Computed values

Q: What does HSE06 give for SrCa(OH)2Br2 [P3m1]?
A: The theoretical E_g^dir is 5.73 eV, the theoretical band gap including spin-orbit coupling is 5.56 eV and the theoretical direct band gap with SOC is 5.56 eV.